First-principles data

clean Ru(0001), reaction HfCp(NMe2)3 → C11H22HfN3* + H* (by C-H scission; HfCp(NMe2)3 = (cyclopentadienyl)tris(dimethylamido)hafnium) at a full inhibitor layer of 1,2,4-triazole (bound by triazole → C2H3N3*; 3.8 per nm²), surface cell area 1.57 nm², p = 10 Pa by transition-state theory on optB88-vdW//r²SCAN+rVV10 (remark: not checked against measurements; assumes that the H is carried off; with estimated vibrations) => log10 of the net rate per site in s⁻¹, ignoring competing reactions (150 °C) -7.8, log10 of the net rate per site in s⁻¹, ignoring competing reactions (250 °C) -7.7, log10 of the net rate per site in s⁻¹, ignoring competing reactions (350 °C) -7.5
aqueous conversion of [VO2(C4H6O6)(H2O)3]⁺ (octahedral, singlet, ligand bound by 1 carboxyl O, protonated at alcohol O ×2 and carboxyl O ×2) to [VO(C4H5O6)(OH)(H2O)2]⁺ (octahedral, singlet, ligand bound by 1 alcohol O and 1 carboxyl O, protonated at alcohol O and carboxyl O ×2), balanced by liquid water; ligand, in any protonation state: L-tartrate by ωB97M-V/SMD//B3LYP-D4 with 12 explicit outer waters and a learned potential's vibrations (remark: not checked against measurements; unsure by about 10 kJ/mol) => standard Gibbs energy change at 25 °C 16.0 kJ/mol
first transition state in the aqueous cleavage of the Si-O bond of SiH3-OH by HF, 3 further explicit waters, etchant at 1 mol/L, associative path; at this point: Si-F forms and 2 H transfers by ωB97M-V/SMD//B3LYP-D4 => Si-O Wiberg bond order (bond to the leaving group) 0.54, intrinsic atomic orbital charge on the central Si 1.04 e, intrinsic atomic orbital charge on the leaving O -0.93 e, Si-F Wiberg bond order (forming bond) 0.33
gas-phase dissociation SiMe2(CF3) → SiMe(CF3) + CH3 by CCSD(T)//ωB97X-D3(BJ) (remark: not checked against measurements) => bond dissociation energy at 0 K 2.67 eV
amorphous SiO2 with a surface OH density of 4.1 nm⁻², band of the Hf-Cl stretch of Cl bonded to Hf (one mode per cell) at the reacting site before the step O-H* + (O)2HfCl2* → (O)3HfCl* + HCl (earlier: HfCl4 binds at O-H and loses Cl as HCl, then the grafted group loses Cl as HCl to another O-H), computational cell 1.5 nm² in area by PBEsol (remark: not checked against measurements; one small patch, and a learned potential made the glass; less sure, as it couples to atoms that were held) => infrared intensity (per cell, field normal to the surface) 44 km/mol
BPSG oxide with atomic ratios B/Si = 3/14 and P/Si = 2/14 (simulation cell Si28B6P4O75), reaction P-O + NH3 → P-NH2 + H-O of one molecule with one P-O bond, one typical site, d(P–O) = 1.57 Å, ∠P–O–Si = 138°, attacked P coordination 4 O, leaving O coordination 1 P + 1 Si by transition-state theory on r²SCAN+rVV10 (remark: not checked against measurements; the glass is a bond-switching model; other bonds change too; the highest of 2 saddles; the H passes by way of another atom; includes the molecule's move from another atom, where it may react more easily; a higher saddle may lie on the way; no tunnelling or back reaction) => log10 of the prefactor in s⁻¹ (including the zero-point term, 25 °C) 15.6, log10 of the rate constant in s⁻¹ (once the molecule is beside the bond, 400 °C) 0.3, log10 of the prefactor in s⁻¹ (including the zero-point term, 400 °C) 14.3, log10 of the rate constant in s⁻¹ (once the molecule is beside the bond, 900 °C) 5.9, log10 of the prefactor in s⁻¹ (including the zero-point term, 900 °C) 13.9
free pair of neutral hydrogen and phosphorus atoms, lowest electronic state found, classical scattering, repulsive part of the potential, vs. center-of-mass energy by scalar-relativistic Hartree-Fock (remark: not checked against measurements) => momentum-transfer cross section (at 100 eV) 0.741 Å², momentum-transfer cross section (at 300 eV) 0.270 Å², momentum-transfer cross section (at 1000 eV) 0.0738 Å², momentum-transfer cross section (at 3000 eV) 0.0187 Å²
dissociative ionization channel e⁻ + InH3(PH3)(g) → InH3⁺(g, loosely bound fragments) + PH3(g) + 2 e⁻ by PBE0-D3(BJ)//ωB97X-D3(BJ) (remark: not checked against measurements) => thermochemical threshold energy at 0 K 9.90 eV
otherwise hydrogen-covered silicon (001)-(2×1) surface, reaction SiH2CH3* + H* → SiH2* + CH4(g) (elimination from an adsorbed fragment; the group's CH3 leaves with the other site's H) at neighbouring atoms of two dimers in one row (Si-SiH2CH3 and Si-H), slab model with a 2.36 nm² lateral cell by HSE06-D3(BJ)//r²SCAN+rVV10 (remark: not checked against measurements) => activation barrier 2.82 eV
Ge dangling bond with two Ge and one O back bonds near the Ge(001)/GeO2 interface, distance from interface 1 into the Ge: 0.8 Å by HSE06 (remark: one site in one model; this method failed its lab check on Si and SiC) => vertical level above valence band of Ge (charge 0 to -1) 0.71 eV, relaxation energy after the vertical transition (charge 0 to -1) 0.46 eV, mass-weighted displacement ΔQ between the charge states (0/-1) 5.9 amu^½ Å
InGaZnO4 (space group P2/m, No. 10), In-site vacancy, cations ordered, energetically most favourable configuration at each charge by HSE06 (remark: a doubtful state; the supercell may bias an open shell's anisotropy; not checked against measurements) => slope of the formation energy with tensile biaxial strain in the (001) plane (charge 0) 75 meV/%, slope of the formation energy with tensile strain under uniaxial stress along [100] (charge 0) 26 meV/%
Ni adatom on bare AlN(10-10) by transition-state theory on r²SCAN+rVV10 (remark: this method missed its lab check on barriers; assumes that the spin changes freely along the path; functionals disagree on its spin) => rate per path of hopping in the second easiest direction (25 °C) 1.2e-12 s⁻¹, rate per path of hopping in the second easiest direction (100 °C) 1.2e-07 s⁻¹, rate per path of hopping in the second easiest direction (250 °C) 0.062 s⁻¹, rate per path of hopping in the second easiest direction (400 °C) 90 s⁻¹
clean Cu(111), tricarbonyl(trimethylenemethane)ruthenium adsorbed on a full inhibitor layer of trichloro(propyl)silane (bound by Si(nPr)Cl3 → SiC3H7Cl2* + Cl*; 2.0 per nm²), surface cell area 1.48 nm², p = 10 Pa by transition-state theory on r²SCAN+rVV10 (remark: not checked against measurements; with estimated vibrations) => log10 of the equilibrium fractional coverage by the intact molecule, ignoring reactions (250 °C) -9.0
amorphous In-Ga-Zn oxide (In:Ga:Zn = 2:2:1), In atom (with a share of the trapped electrons; neighbours O at 2.11, 2.17 and 2.19 Å; nearest metal In at 2.91 Å; 3.69 Å from the defect) at interstitial H (charge -1; as a hydroxyl; nearest metals Zn at 2.5 Å, Ga at 2.5 Å, In at 2.8 Å, Zn at 2.8 Å and In at 3.0 Å) by LAK on r²SCAN geometries (remark: such values missed their lab check, which had only other elements; a learned potential made the glass; metals trap two of the electrons, and in HSE06 such forms are almost never as stable as charge +1) => quadrupole coupling C_Q of ¹¹⁵In 271 MHz, field-gradient asymmetry η 0.36
O vacancy at the 180° domain boundary on the (010) plane in polar Pca2₁ HfO2, with the tetragonal pattern reversed and the polar layers in register, which is locally Pbca, charge +2, defect at (0.25, 0.25, 0.25) of the non-polar parent's cell, 4-fold O site, one defect per 53 Å² of wall, wall moving with oxygen staying in its cation tetrahedron by r²SCAN+rVV10 (remark: not checked against measurements; a lower path may be missing; a lower form on the path isn't counted; a well on the path isn't counted; uncorrected for its images' field, which can attract the wall) => barrier for the wall to step through the defect (easier direction) 1.424 eV, barrier for the wall to step through the defect (harder direction) 1.450 eV
a-In–Ga–Zn–O with cation ratio In:Ga:Zn = 4:1:1, O atom (bonded to 3 In and 1 Ga; 2.86 Å from the defect) at an O vacancy holding one H (charge -1; as H on metal; the missing O was bonded to 3 In and 1 Ga; nearest metals In at 1.6 Å, In at 1.7 Å, In at 2.5 Å, In at 3.3 Å and In at 3.4 Å) by HSE06 on r²SCAN geometries (remark: such values missed their lab check; a learned potential made the glass; it may ionize in a larger cell; metals trap two of the electrons, and in HSE06 such forms are almost never as stable as charge +1) => quadrupole coupling C_Q of ¹⁷O 2.49 MHz